Computed values

| formula | symmetry | method | remark | energy relative to the composition-weighted average of In₂Al₂PAs₃ and In₂Al₂NAs₃ in their P4̄m2 forms [meV per atom] |
|---|---|---|---|---|
| Al₄In₄PNAs₆ | I4̄2m | HSE06 | doubtful: it includes the strain energy of another functional's geometry | -6.770 |